DFT results

At the rev-vdW-DF2 level, the step from cyclo[CCCH2CH2CCHCH2CH]* and O* (initial state) to cyclo[CCCH2CH2CCCH2CH]* and OH* (final state) on the Rh(211) facet shows a d_TS(C-H), breaking bond of 1.42 angstrom, a H···O distance in the TS geometry (bond making) of 1.39 angstrom, an absolute value of the transition-state imaginary frequency, frozen slab of 1600 1/cm, a net atomic Bader charges summed over the adsorbate in the transition state of -1.19 e and a zero-point vibrational energy correction to the forward reaction barrier of -0.16 eV. At the rev-vdW-DF2 level, the reaction CH3C(O)CHC(CH2)O* → CH2C(O)CHC(CH2)O* + H* on Ru(10-11) shows a d_TS(C-H), breaking bond of 1.43 angstrom, an absolute value of the transition-state imaginary frequency, frozen slab of 786 1/cm, a net atomic Bader charges summed over the adsorbate in the transition state of -1.11 e and a zero-point vibrational energy correction to the forward reaction barrier of -0.13 eV. At the rev-vdW-DF2 level, the decomposition of chemisorbed or physisorbed CH2NCH2CH2N to surface-bound CHNCH2CH2N and H on Al/Ni-terminated NiAl(110) shows a d_TS(C-H), breaking bond of 1.44 angstrom, an absolute value of the transition-state imaginary frequency, frozen slab of 699 1/cm, a net atomic Bader charges summed over the adsorbate in the transition state of -2.56 e and a zero-point vibrational energy correction to the forward reaction barrier of -0.15 eV. At the rev-vdW-DF2 level, the reaction Co(Me-amd)2* → Co(CH3NC(CH3)NCH2)(Me-amd)* + H* on Co(0001) (Me-amd: N,N'-dimethylacetamidinate) shows a d_TS(C-H), breaking bond of 1.49 angstrom, an absolute value of the transition-state imaginary frequency, frozen slab of 934 1/cm, a net atomic Bader charges summed over the adsorbate in the transition state of -0.89 e and a zero-point vibrational energy correction to the forward reaction barrier of -0.18 eV. According to rev-vdW-DF2, the decomposition of chemisorbed or physisorbed CH3NC(CH3)NCH2 to surface-bound CH3NC(CH3)NCH and H on Al/Rh-terminated RhAl(110) has a d_TS(C-H), breaking bond of 1.58 angstrom, an absolute value of the transition-state imaginary frequency, frozen slab of 760 1/cm, a net atomic Bader charges summed over the adsorbate in the transition state of -0.95 e and a zero-point vibrational energy correction to the forward reaction barrier of -0.15 eV. According to rev-vdW-DF2, CH3CH2C(O)CCCHCHCH* dissociation to CH3CH2C(O)CCCHCHC* + H* at the (321) surface of molybdenum has a d_TS(C-H), breaking bond of 1.46 angstrom, an absolute value of the transition-state imaginary frequency, frozen slab of 790 1/cm, a net atomic Bader charges summed over the adsorbate in the transition state of -2.86 e and a zero-point vibrational energy correction to the forward reaction barrier of -0.10 eV. At the rev-vdW-DF2 level, CH3* dissociation to CH2* + H* at the (111) surface of platinum shows a d_TS(C-H), breaking bond of 1.54 angstrom, an absolute value of the transition-state imaginary frequency, frozen slab of 755 1/cm, a net atomic Bader charges summed over the adsorbate in the transition state of 0.03 e and a zero-point vibrational energy correction to the forward reaction barrier of -0.12 eV. According to rev-vdW-DF2, CH3N(CH3)CH2C(CH2)O* dissociation to CH3N(CH2)CH2C(CH2)O* + H* at the (111) surface of copper has a d_TS(C-H), breaking bond of 1.95 angstrom, an absolute value of the transition-state imaginary frequency, frozen slab of 353 1/cm, a net atomic Bader charges summed over the adsorbate in the transition state of -0.35 e and a zero-point vibrational energy correction to the forward reaction barrier of -0.21 eV. According to rev-vdW-DF2, dissociation of adsorbed CH3CH(CH3)CH3 into CH3CH(CH2)CH3* and H* on Al-terminated RuAl(100) has a d_TS(C-H), breaking bond of 1.53 angstrom, an absolute value of the transition-state imaginary frequency, frozen slab of 1342 1/cm, a net atomic Bader charges summed over the adsorbate in the transition state of -0.67 e and a zero-point vibrational energy correction to the forward reaction barrier of -0.17 eV. According to rev-vdW-DF2, the reaction HCN* → CN* + H* on Si-terminated C49-TiSi2(021) (axes a < c < b) has a d_TS(C-H), breaking bond of 1.59 angstrom, an absolute value of the transition-state imaginary frequency, frozen slab of 917 1/cm, a net atomic Bader charges summed over the adsorbate in the transition state of -2.25 e and a zero-point vibrational energy correction to the forward reaction barrier of -0.16 eV. According to rev-vdW-DF2, the decomposition of chemisorbed or physisorbed CH3NCH to surface-bound CH2NCH and H on Al/Ir-terminated IrAl(110) has a d_TS(C-H), breaking bond of 1.81 angstrom, an absolute value of the transition-state imaginary frequency, frozen slab of 332 1/cm, a net atomic Bader charges summed over the adsorbate in the transition state of -0.63 e and a zero-point vibrational energy correction to the forward reaction barrier of -0.17 eV. At the rev-vdW-DF2 level, the step in which adsorbed CH2CHCHCH2 and adsorbed O react to give adsorbed CH2CHCCH2 and adsorbed OH on Ir(211) shows a d_TS(C-H), breaking bond of 1.68 angstrom, a H···O distance in the TS geometry (bond making) of 1.06 angstrom, an absolute value of the transition-state imaginary frequency, frozen slab of 166 1/cm, a net atomic Bader charges summed over the adsorbate in the transition state of -0.62 e and a zero-point vibrational energy correction to the forward reaction barrier of -0.08 eV. According to rev-vdW-DF2, the reaction CH3C(C)C(CH)CH3* → CH3C(C)C(C)CH3* + H* on Ru/Si-terminated CsCl-type RuSi(110) has a d_TS(C-H), breaking bond of 1.65 angstrom, an absolute value of the transition-state imaginary frequency, frozen slab of 761 1/cm, a net atomic Bader charges summed over the adsorbate in the transition state of -1.92 e and a zero-point vibrational energy correction to the forward reaction barrier of -0.11 eV. At the rev-vdW-DF2 level, the dissociation of adsorbed CH2C into adsorbed CHC and H on Mo/N-terminated β-Mo2N(001) (remark: the program warned about an electronic state) shows a d_TS(C-H), breaking bond of 1.72 angstrom, an absolute value of the transition-state imaginary frequency, frozen slab of 711 1/cm, a net atomic Bader charges summed over the adsorbate in the transition state of -1.26 e and a zero-point vibrational energy correction to the forward reaction barrier of -0.14 eV. According to rev-vdW-DF2, the reaction CH2C* → CHC* + H* on Si-terminated CoSi2(111) has a d_TS(C-H), breaking bond of 1.51 angstrom, an absolute value of the transition-state imaginary frequency, frozen slab of 821 1/cm, a net atomic Bader charges summed over the adsorbate in the transition state of -2.13 e and a zero-point vibrational energy correction to the forward reaction barrier of -0.11 eV. At the rev-vdW-DF2 level, CH3CHC* → CH2CHC* + H* on Si-terminated HfSi(210) (b < c < a) shows a d_TS(C-H), breaking bond of 1.64 angstrom, an absolute value of the transition-state imaginary frequency, frozen slab of 885 1/cm, a net atomic Bader charges summed over the adsorbate in the transition state of -1.73 e and a zero-point vibrational energy correction to the forward reaction barrier of -0.14 eV. According to rev-vdW-DF2, the reaction (Cp)* → cyclo[CCHCHCHCH]* + H* on Al-terminated θ-CuAl2(001) (remark: a much lower path may exist) has a d_TS(C-H), breaking bond of 1.56 angstrom, an absolute value of the transition-state imaginary frequency, frozen slab of 974 1/cm, a net atomic Bader charges summed over the adsorbate in the transition state of -2.11 e and a zero-point vibrational energy correction to the forward reaction barrier of -0.20 eV. At the rev-vdW-DF2 level, the reaction Me-amd* + O* → CH3NC(CH3)NCH2* + OH* on Ni(111) (Me-amd: N,N'-dimethylacetamidinate) shows a d_TS(C-H), breaking bond of 1.44 angstrom, a H···O distance in the TS geometry (bond making) of 1.17 angstrom, an absolute value of the transition-state imaginary frequency, frozen slab of 1354 1/cm, a net atomic Bader charges summed over the adsorbate in the transition state of -1.21 e and a zero-point vibrational energy correction to the forward reaction barrier of -0.18 eV. At the rev-vdW-DF2 level, the reaction C2H4(a) → CH2CH(a) + H(a) on Al-terminated γ-TiAl(110) shows a d_TS(C-H), breaking bond of 1.51 angstrom, an absolute value of the transition-state imaginary frequency, frozen slab of 1062 1/cm, a net atomic Bader charges summed over the adsorbate in the transition state of -1.98 e and a zero-point vibrational energy correction to the forward reaction barrier of -0.14 eV. At the rev-vdW-DF2 level, the dissociation of adsorbed cyclo[CH2CH2CHCHCH] into adsorbed CpH and H on the Co/Si-terminated CoSi(100) surface shows a d_TS(C-H), breaking bond of 1.53 angstrom, an absolute value of the transition-state imaginary frequency, frozen slab of 747 1/cm, a net atomic Bader charges summed over the adsorbate in the transition state of -0.72 e and a zero-point vibrational energy correction to the forward reaction barrier of -0.16 eV. According to rev-vdW-DF2, the reaction Co(tmeda)Cl2* → Co(CH3N(CH2)CH2CH2N(CH3)CH3)Cl2* + H* on Al/Co-terminated CoAl(110) (tmeda: tetramethylethylenediamine) has a d_TS(C-H), breaking bond of 1.49 angstrom, an absolute value of the transition-state imaginary frequency, frozen slab of 954 1/cm, a net atomic Bader charges summed over the adsorbate in the transition state of -0.68 e and a zero-point vibrational energy correction to the forward reaction barrier of -0.12 eV. At the rev-vdW-DF2 level, dissociation of adsorbed C2H6 into C2H5* and H* on Si-terminated t-WSi2(112) (tetragonal) shows a d_TS(C-H), breaking bond of 1.44 angstrom, an absolute value of the transition-state imaginary frequency, frozen slab of 1225 1/cm, a net atomic Bader charges summed over the adsorbate in the transition state of -0.36 e and a zero-point vibrational energy correction to the forward reaction barrier of -0.15 eV. At the rev-vdW-DF2 level, dissociation of adsorbed CH3N into CH2N* and H* on Si-terminated NiSi2(111) shows a d_TS(C-H), breaking bond of 1.47 angstrom, an absolute value of the transition-state imaginary frequency, frozen slab of 874 1/cm, a net atomic Bader charges summed over the adsorbate in the transition state of -1.19 e and a zero-point vibrational energy correction to the forward reaction barrier of -0.18 eV. At the rev-vdW-DF2 level, cyclo[C(CH2CH3)CH2CH2CH2CH]* + * → cyclo[C(CH2CH3)CH2CH2CHCH]* + H* on NiSi(111) (Ni/Si-terminated) shows a d_TS(C-H), breaking bond of 1.77 angstrom, an absolute value of the transition-state imaginary frequency, frozen slab of 406 1/cm, a net atomic Bader charges summed over the adsorbate in the transition state of -1.13 e and a zero-point vibrational energy correction to the forward reaction barrier of -0.18 eV.